[transition-state theory on rev-vdW-DF2//r2SCAN+rVV10] OH-terminated amorphous HfO2 (6.7 OH nm⁻²), reaction O-[C4H12NSi]* + HfCpCl3 → O-Hf(C5H5)Cl2* + [C4H12NSi]Cl (HfCpCl3 = trichloro(cyclopentadienyl)hafnium) at a full inhibitor layer of bis(dimethylamino)dimethylsilane (bound by SiMe2(NMe2)2 + H* → SiC4H12N* + C2H7N; 1.7 per nm²), 10 Pa gas pressure, 1.19 nm² cell (remark: not checked against measurements; an unconfirmed saddle; one patch of a glass that a learned potential made; with estimated vibrations): base-10 logarithm of the unimolecular rate constant from the adsorbed state in s⁻¹ at 250 °C = -6.9
[TASK on r2SCAN geometries] In2O3:Mo (Ia-3, 6.25% of In sites, [Mo] = 1.9×10²¹ cm⁻³), dopants: neutral and periodic, site neighbors: 6 O, lattice: undoped r2SCAN, site symmetry: -3, SOC: off (remark: not checked against measurements; another form is close in energy, and other methods may prefer it): conduction-band velocity normalised to the undoped value, after correction for supercell folding, at the energy to which one electron per dopant would fill the band = 0.97, Bloch character of the unfolded conduction band at the filling level for one electron per dopant atom = 95 %, projection of the conduction band onto Mo atoms at the Fermi energy for one electron per dopant atom = 2.0 %, CB weight on replaced host atom (undoped, at EF for n = N_dopant) = 3.4 %
[ωB97M-V without VV10//ωB97X-D3(BJ)] gaseous GeH4, name: germane (remark: not checked against measurements): α_iso (static, electronic) = 5.17 Å3
[r2SCAN+rVV10] α-cristobalite SiO2(101) at a single-silanol coverage of 4.9 groups/nm², etch step (*O)3HfF + HF(g) + H2O(g) → (*O)2HfF2···*OH + H2O(g) (HF adding across the Hf-O back bond, with H2O as the proton's relay; Hf in place of the reacting Si atom), cell area 1.63 nm²: Hf–F distance of the newly created bond at the product geometry = 1.95 Å, O–H distance of the newly created bond at the product geometry = 0.97 Å
[TASK on r2SCAN geometries] heavily phosphorus-doped 3C-SiC (F-43m) with 0.926% carbon-site substitution (4.5×10²⁰ cm⁻³), without spin-orbit coupling, periodic arrangement of neutral dopant atoms, undoped bulk r2SCAN cell dimensions (remark: not checked against measurements): EF − EC (rigid-band approximation, undoped host at the same electron concentration) = 0.324 eV, D(EF) for rigid bands of the pure host at matched electron density = 2.2e+21 per eV per cm³
[DD-PBE0] one added water molecule (whole or as two hydroxyls) in amorphous Ga-Zn oxide (Ga:Zn = 1:5), at a site beside a void where it rests at charge 0 as two hydroxyls, with O bonded to Ga at 1.83 Å, Zn at 1.89 Å, and O bonded to Zn at 1.97 Å, Zn at 2.07 Å, Fermi level at the conduction band minimum, against water vapour (remark: a learned potential made the glass; not checked against measurements, and a related check on crystals missed; without dispersion; one site in one model; includes a lasting rearrangement of the glass): charged-state formation energy (q = 0) = -0.76 eV
[ωB97X-D3(BJ)] the transition state of the gas-phase protolysis Ir(MeCp)(chd) + HCOOH → Ir(HCOO)(chd) + MeCpH, singlet path; MeCpH: 1-methylcyclopentadiene, chd: 1,3-cyclohexadiene: breaking Ir–C bond length = 2.22 Å, Ir-C Mayer bond order (breaking bond) = 0.98, breaking H–O bond length = 1.24 Å, H-O Mayer bond order (breaking bond) = 0.44, length of the developing iridium–oxygen bond = 2.15 Å, Mayer bond order (MBO) of the Ir–O bond being formed = 0.38
[harmonic transition-state theory on optB88-vdW//rev-vdW-DF2] O* + HF* → F* + OH* on Ir(111) (remark: the same calculation in rev-vdW-DF2 missed its lab check on barriers; a lower minimum than the products' lies just after the saddle): log10 of the reverse reaction rate per site in s⁻¹ at unit coverages and 300 °C = 13.1
[HSE06-D3//r2SCAN+rVV10] Zr(MeCp)2Me(OMe) adsorbed on hydroxylated α-Al2O3(0001), with 15.3 bridging OH per nm², coverage 0.73 per nm², intact (remark: not checked against measurements): E_ads (negative for stable adsorption) = -1.15 eV
[CCSD(T)//ωB97X-D3(BJ)] gas-phase DEA reaction PbOF2 + e⁻ → PbOF + F⁻ (remark: not checked against measurements): minimum energy thermochemically required for the reaction at 0 K = -0.96 eV
[ωB97X-D3(BJ)] gaseous BeI⁻, singlet, anion of: beryllium monoiodide: net Hirshfeld charge on the Be atom = -0.48 e, net Hirshfeld charge on the I atom = -0.52 e
[r2SCAN+rVV10] 3-hexyne adsorbed on bare W(110), molecular adsorbate, areal density 0.88 nm⁻²: slab deformation energy = 0.11 eV, ΔE_def of the adsorbate = 3.38 eV, adsorbate-slab interaction energy, excluding deformation energies = -8.53 eV, nonlocal dispersion contribution to the adsorption energy = -0.68 eV
[r2SCAN-D4/SMD//B3LYP-D4 with 12 explicit outer waters] ligand substitution in aqueous medium ([Ti(OH)4(H2O)2] + C3H6O3 ⇄ [Ti(C3H4O3)(OH)2(H2O)2] + 2 H2O), ligand, in any protonation state: L-lactate (remark: not checked against measurements, and ωB97M-V/SMD's mean absolute error on binding constants is 1.8 log units): decimal logarithm of the equilibrium constant K at 25 °C = 14.0
[r2SCAN+rVV10] bare Ru(0001) surface, reaction Hf(MeCp)2Me(OMe) → Hf(MeCp)2(OMe)* + Me* (Hf(MeCp)2Me(OMe) = methoxo(methyl)bis(methylcyclopentadienyl)hafnium) at a full inhibitor layer of ethanol (bound by EtOH → C2H5O* + ½ H2; 5.7 per nm²), surface cell area 1.57 nm² (remark: an unconfirmed saddle; the inhibitors move aside, over an unknown barrier): r‡(Hf–C) for the reacting atoms = 3.09 Å, r‡(C–Ru) for the reacting atoms = 3.19 Å
[harmonic transition-state theory on r2SCAN+rVV10//rev-vdW-DF2] decomposition of surface-bound RuF5 to RuF4* and F* on Ru/Si-terminated CsCl-type RuSi (110) (remark: the same calculation in rev-vdW-DF2 missed its lab check on barriers): 200 °C forward rate constant, log10(k/s⁻¹) = 2.2, 300 °C forward rate constant, log10(k/s⁻¹) = 3.6, 400 °C forward rate constant, log10(k/s⁻¹) = 4.7, log10 of the reverse reaction rate per site in s⁻¹ at unit coverages and 300 °C = 3.9, log10 of the reaction probability per gas-surface collision at 300 °C = 0.0
[binary-encounter-Bethe (BEB) theory on Hartree-Fock orbitals with an ωB97M-V threshold] gaseous RhHCl2, name: dichlorohydridorhodium (remark: not checked against measurements; Hartree-Fock's electronic state may differ from DFT's; a ground state's spin is unsure): total electron-impact ionization cross section Q_ion(100 eV) = 10.6 Å², total electron-impact ionization cross section Q_ion(200 eV) = 8.49 Å², total electron-impact ionization cross section Q_ion(500 eV) = 5.05 Å², total electron-impact ionization cross section Q_ion(1000 eV) = 3.08 Å²
[rev-vdW-DF2] reaction Ta((CH3)3CN)(N(CH3)2)3* → Ta((CH3)3CN)(N(CH3)2)2* + N(CH3)2* on Si-terminated TaSi2(10-12): r(Ta···N) of the scissile bond in the transition structure = 3.01 Å, modulus of the imaginary harmonic frequency of the transition structure on a rigid slab = 197 cm⁻¹, q_Bader(ads) at the TS = -0.62 e, zero-point energy correction to the forward activation energy = -0.02 eV
[r²SCAN] Si-terminated fluorite CoSi2(111) with one adsorbed F atom per cell, cut with its top layer 0.77 Å above the next (Co) layer, 147 Å² surface cell (remark: not checked against measurements): share of surface-reflected electrons that conserve k∥ = 0.81, share of reflected electrons that change band = 0.52
[HSE06 on r2SCAN+rVV10 geometries] anatase TiO2 supercell of 8 formula units with 1 Gd substituting for Ti and 1 F for O, lowest-energy configuration found, zero stress (remark: the same calculation in r2SCAN+rVV10 missed its lab check; these methods wrongly put other TiO2 phases below rutile): total energy referenced to the rutile polymorph = -117.3 meV per formula unit
[harmonic transition-state theory on RPBE//rev-vdW-DF2] reaction MoOCl4* + Si* → MoOCl3* + SiCl* on Si-terminated Mo5Si3(110): 200 °C forward rate constant per site at unit coverages, log10(k/s⁻¹) = 5.6, 300 °C forward rate constant per site at unit coverages, log10(k/s⁻¹) = 7.0, 400 °C forward rate constant per site at unit coverages, log10(k/s⁻¹) = 8.0
[HSE06 on r2SCAN geometries] amorphous indium zinc oxide with an atomic In:Zn ratio of 1:3, O atom (bonded to 2 In and 2 Zn; 3.05 Å from the defect) at an O vacancy (charge +2; the missing O was bonded to 1 In and 3 Zn; nearest metals Zn at 1.9 Å, In at 2.6 Å, Zn at 2.7 Å, Zn at 2.7 Å and Zn at 3.1 Å) (remark: such values missed their lab check; a learned potential made the glass): ¹⁷O quadrupolar coupling constant C_Q = -2.21 MHz
[PBE0-D3(BJ)] gas-phase reaction Hf(iPr)(NMe2)3 → Hf(NMe2)3 + iPr (remark: not checked against measurements): bond dissociation enthalpy at 298 K = 276.0 kJ/mol, reaction entropy change at 298 K, 1 bar = 191 J/(mol K)
[PBEsol with a finer k-mesh on r2SCAN+rVV10 geometries] shorted metal-ferroelectric-metal structure of Pca2_1 Hf0.5Zr0.5O2(111) with Ru(0001) as top and bottom electrodes, 6 cation layers, ordered alloy, hcp Ru strained to match the film, abrupt interfaces, single domain, P referenced to cubic fluorite, 1/2 extra H per outermost cation at the top interface, P pointing away from that interface (remark: the same calculation in HSE06 missed its lab check): electron SBH at the interface on the tail side of the polarization vector = 1.60 eV, EC − EF at the interface that the polarisation points towards = 1.73 eV, EF − EV at the interface that the polarisation points away from = 2.41 eV, hole injection barrier at the electrode to which the polarization points = 2.27 eV
[scalar-relativistic MP2] scandium–strontium neutral-atom pair in isolation, lowest state found, E(AB) − E(A) − E(B) (remark: not checked against measurements): pair interaction energy at an interatomic distance of 1.5 Å = 20.93 eV, pair interaction energy at an interatomic distance of 1.6 Å = 14.83 eV, pair interaction energy at an interatomic distance of 1.8 Å = 7.792 eV, pair interaction energy at an interatomic distance of 2.6 Å = 1.415 eV, pair interaction energy at an interatomic distance of 3 Å = 0.871 eV